DFT results

Formula; Symmetry; Case; Method; Remark; Formation energy from the elements [eV atom⁻¹]
Pt3Ru5; C2/m; -; r2SCAN meta-GGA; doubtful: it includes the strain energy of another functional's geometry; 0.07
HgIn2O4; Fd-3m; -; BEEF-vdW; -; -1.23
Al3MnRu2; P4/mmm; -; HSE06 hybrid DFT; doubtful; -0.69
C2N2O3; Pnma; -; GGA-PBEsol; doubtful: it includes the strain energy of another functional's geometry; 0.49
CoGaO3; P63/mmc; -; GGA-PBEsol; -; -1.39
Ge2HfTaW2; P4mm; -; LAK; -; -0.15
Pd9CuSn2; P4/mmm; -; DFT-LDA; doubtful: it includes the strain energy of another functional's geometry; -0.33
C3Ti2W2; R-3m; -; PET-OMat-S (machine-learned potential); -; -0.29
MoS6Sr3; C2/m; -; r2SCAN meta-GGA; -; -1.47
Al5Ni3Ti; Imm2; -; WC; doubtful: it includes the strain energy of another functional's geometry; -0.37
KSbSeTe; R3m; -; HSE06 hybrid DFT; -; -0.64
Li2NbO3; Immm; -; BLYP; doubtful: it includes the strain energy of another functional's geometry; -2.51
HgMg2Sn2Te5; Cm; -; HSE06 hybrid DFT; doubtful: it includes the strain energy of another functional's geometry; -0.48
CdGaSSb; R3m; -; WC; doubtful: it includes the strain energy of another functional's geometry; -0.37
AgHf3Mn2; P4/mmm; -; r²SCAN+rVV10; -; -0.06
Ba2IrS6; Fm-3m; -; MACE-MPA-0 (machine-learned potential); -; -0.72
Al3Fe2Pt; P4/mmm; -; GGA-PBEsol; -; -0.59
GeBiGaTe4; -; sheet; r2SCAN meta-GGA; -; -0.14
Al2B3N7Sc2; Imm2; -; SevenNet-0 (machine-learned potential); -; -1.00
CuGa2Zr6; P-62m; -; r2SCAN meta-GGA; -; -0.36
ordered ZrGe0.5Si0.5O4; I-4; -; MS2; doubtful: it includes the strain energy of another functional's geometry; -3.03
CoPd7B4; Amm2; -; PET-OMat-S (machine-learned potential); -; -0.07
Au3Ba2Ga4Pd; P-4m2; -; MS1; doubtful: it includes the strain energy of another functional's geometry; -0.70
K5H4Cl; R-3m; -; r2SCAN meta-GGA; -; -0.67